## kyanite (Al2SiO5) in P-1
r²SCAN results
rms displacement at 298 K (O, a): 0.061 Å
rms displacement at 298 K (O, b): 0.062 Å
rms displacement at 298 K (O, c): 0.059 Å

## Nb5N6 in P6_3/mcm, No. 193
r²SCAN results
rms displacement at 298 K (Nb, c): 0.053 Å
rms displacement at 298 K (Nb, perpendicular to c): 0.053 Å
rms displacement at 298 K (N, c): 0.060 Å
rms displacement at 298 K (N, perpendicular to c): 0.060 Å

## CuGaS2 in Pmn21
r²SCAN results
rms displacement at 298 K (S, a): 0.095 Å
rms displacement at 298 K (S, b): 0.090 Å
rms displacement at 298 K (S, c): 0.092 Å

## YScIrO6 in P-31c
r²SCAN results
rms displacement at 298 K (O, c): 0.087 Å
rms displacement at 298 K (O, perpendicular to c): 0.080 Å

## CaFeSn(PO4)3 in R3c, No. 161
r²SCAN+U results
rms displacement at 298 K (Ca, c): 0.068 Å
rms displacement at 298 K (Ca, perpendicular to c): 0.118 Å
rms displacement at 298 K (Fe, c): 0.064 Å
rms displacement at 298 K (Fe, perpendicular to c): 0.076 Å
rms displacement at 298 K (Sn, c): 0.058 Å
rms displacement at 298 K (Sn, perpendicular to c): 0.068 Å

## Mg3WN3 in Cmcm, No. 63
r²SCAN results
rms displacement at 298 K (N, a): 0.061 Å
rms displacement at 298 K (N, b): 0.063 Å
rms displacement at 298 K (N, c): 0.074 Å

## SrCuP2O7 in P2_1/c, No. 14
r²SCAN results
rms displacement at 298 K (P, a): 0.077 Å
rms displacement at 298 K (P, b): 0.070 Å
rms displacement at 298 K (P, c): 0.069 Å
rms displacement at 298 K (O, a): 0.100 Å
rms displacement at 298 K (O, b): 0.091 Å
rms displacement at 298 K (O, c): 0.092 Å

## B19 VPt in Pmma, No. 51
r²SCAN results
rms displacement at 298 K (V, a): 0.060 Å
rms displacement at 298 K (V, b): 0.069 Å
rms displacement at 298 K (V, c): 0.059 Å
rms displacement at 298 K (Pt, a): 0.059 Å
rms displacement at 298 K (Pt, b): 0.052 Å
rms displacement at 298 K (Pt, c): 0.058 Å

## monoclinic BiMnO3 in C2/c, No. 15
r²SCAN+U results
rms displacement at 298 K (O, a): 0.093 Å
rms displacement at 298 K (O, b): 0.091 Å
rms displacement at 298 K (O, c): 0.101 Å

## EuIrGe2 in Cmcm, No. 63
r²SCAN results
rms displacement at 298 K (Eu, a): 0.095 Å
rms displacement at 298 K (Eu, b): 0.092 Å
rms displacement at 298 K (Eu, c): 0.097 Å
rms displacement at 298 K (Ir, a): 0.091 Å
rms displacement at 298 K (Ir, b): 0.080 Å
rms displacement at 298 K (Ir, c): 0.091 Å

## Cs3GdSb2O6 in P-3m1, No. 164
r²SCAN results
rms displacement at 298 K (O, c): 0.140 Å
rms displacement at 298 K (O, perpendicular to c): 0.104 Å

## FePd5 in P-62m, No. 189
r²SCAN results
rms displacement at 298 K (Fe, c): 0.088 Å
rms displacement at 298 K (Fe, perpendicular to c): 0.091 Å
rms displacement at 298 K (Pd, c): 0.076 Å
rms displacement at 298 K (Pd, perpendicular to c): 0.076 Å